{"compound": "bare TiN(100) versus amorphous SiO2 with 4.1 OH per nm²", "system": "initial uptake of tetrakis(dimethylamido)molybdenum after the inhibitor aniline (100 Pa; a layer with a one-molecule gap in each cell wherever it stays), precursor at 10 Pa", "method": "transition-state theory on rev-vdW-DF2//r²SCAN+rVV10 (no better than guessing on published processes)", "remark": "this method missed its lab check on sticking probabilities; first steps on ideal surfaces, not a film's selectivity; one patch of a glass that a learned potential made; the slab has a lower form; this approach missed its lab check on selectivity; uptake on SiO2 may be too high; uptake on TiN(100) is rough", "log10 of the uptake rate on TiN(100) over that on SiO2 (150 °C)": -24.4, "log10 of the uptake rate on TiN(100) over that on SiO2 (250 °C)": -21.8, "log10 of the uptake rate on TiN(100) over that on SiO2 (350 °C)": -20.0}